DFT (r2SCAN) predicts that the recoil ejection of N from the surface of uncovered ZrN(100) substrate (outermost N atom with 5 N-Zr bonds to the surface, recoil along the outward surface normal, 0.84 nm² cell, 0 K) has a mean length of its N-Zr bonds to the surface (before the kick) of 2.30 Å, a Bader effective charge of the struck nitrogen atom before momentum transfer of -1.91 e and an average net atomic charge (Bader) per Zr atom bonded to it before the recoil is applied of 1.95 e.